Computed values

[revPBE] TiSnS₄, two-dimensional (2D) nanosheet, -1.5% biaxial strain in its plane (remark: doubtful): work function = 6.2 eV
[DFT (PBEsol)] tantalum disulfide, two-dimensional (2D) nanosheet: work function = 6.0 eV
[RPBE] In₂GaSe₄, two-dimensional (2D) nanosheet, -1.5% biaxial strain in its plane (remark: doubtful): work function = 3.9 eV
[rVV10] Fe₂AsI, two-dimensional (2D) nanosheet, -0.5% uniaxial strain in its plane, at right angles to a shortest lattice vector (remark: doubtful): work function = 5.3 eV
[DFT (PBE)] Ta3MoSe8, sheet: work function = 4.7 eV
[r2SCAN meta-GGA] WReSSe₃, two-dimensional (2D) nanosheet (remark: doubtful): work function = 4.2 eV
[r2SCAN meta-GGA] Ta3Se2S4, sheet, on the lattice of Mo3Se2S4: work function = 5.7 eV
[r2SCAN meta-GGA] ordered Hf₀.₅Zr₀.₅Se₀.₅S₀.₅Te, two-dimensional (2D) nanosheet: work function = 5.0 eV
[DFT-LDA] VSSe, sheet, +1% biaxial strain in its plane (remark: doubtful): work function = 5.5 eV
[DFT-LDA] tantalum iridium telluride, two-dimensional (2D) nanosheet: work function = 4.7 eV
[WC] HfSTe, sheet: work function = 4.7 eV
[DFT (PBE)] TiMoSe₂Te₂, two-dimensional (2D) nanosheet, on the lattice of WMoSe2Te2: work function = 4.5 eV